Simulation summary

Formula; Symmetry; System; Theory; Remark; Result
Cu3Au-type SnPt3; -; +0.5% biaxial strain in the (111) plane; MACE-MPA-0 (machine-learned potential); -; "E_strain 0.622 meV atom⁻¹; direction-averaged in-plane stress σ_ip (positive for tension) 1.183 GPa"
CuAu-ordered AlGaN2; P-4m2, no. 115; at 8 GPa; PBEsol; -; volume per atom 10.5 A^3/atom
Ag2HgGeTe4; I-4; +1.5% biaxial strain in the (001) plane; B1WC; doubtful: the gap is so narrow that the bands may be crossed or inverted; calculated energy gap 0.11 eV
GaScSb2Te6; R3m, no. 160; -; rVV10; -; volume per atom 31.9 A^3/atom
Ba2SrB2O6; R-3m; -; PBEsol; -; "lowest ω_opt(Γ) (< 0 if imaginary) 88.00 cm^-1; relative permittivity ε_r (electronic contribution, averaged over directions) 3.410; mean κ_lat (T = 300 K) 1.635 W m-1 K-1; phonon thermal conductivity along the c-axis at 300 K 1.744 W m-1 K-1; mean phonon thermal conductivity κ_ph at 300 K, excluding phonon-isotope scattering 1.644 W m-1 K-1; direction-averaged n(0) 1.847"
LuSb2O4Cl; P4/mmm, no. 123; -; PBEsol; -; volume per atom 14.9 A^3/atom
VF2Cl2; P2/c, no. 13; at 4.5 GPa; MS1; -; magnetic moment 0.20 μB per atom
calcium zinc oxide CaZn7O8; P3m1, no. 156; -; PBEsol+D3(BJ); doubtful: it includes the strain energy of another functional's geometry; formation energy from the elements -1.68 eV atom⁻¹
Ga6P5Sb; P3m1, no. 156; -; r²SCAN; -; "lowest ω_opt(Γ) (< 0 if imaginary) 39.48 cm^-1; mean κ_lat (T = 300 K) 31.57 W m-1 K-1; phonon thermal conductivity perpendicular to the c-axis at 300 K 39.42 W m-1 K-1; mean phonon thermal conductivity κ_ph at 300 K, excluding phonon-isotope scattering 32.94 W m-1 K-1"
InAl3AsBi3; Amm2, no. 38; -; PBEsol; -; calculated energy gap 0.00 eV
Ga2InAlO4F4; Amm2, no. 38; -; HISS+SOC; -; calculated energy gap 5.27 eV
intermetallic Ta2VFe2Co; C2/m, no. 12; -; r²SCAN; doubtful; magnetic moment 0.85 μB per atom
RbKH2I4; I422, no. 97; -; LDA (VWN); -; calculated energy gap 3.50 eV
antifluorite Mg2C; -; +3% biaxial strain in the (001) plane; vdW-DF3-opt1; without LO-TO splitting; highest-frequency Γ mode without LO–TO splitting 379 cm^-1
TaRh2In; Fm-3m; -; PBEsol; -; "D_calc 13.08 g cm⁻³; mean nearest-neighbour (NN) spacing 2.745 angstrom; unit-cell parameter a 6.338 angstrom; average Rh-site bond length (8 nearest neighbors) 2.745 angstrom"
AgZnSbO4; I-4; -; PBEsol; -; "VRH shear modulus G 9.36 GPa; Young's modulus (Voigt–Reuss–Hill average) 26.57 GPa; C11 66.36 GPa; C12 53.34 GPa; C13 51.88 GPa"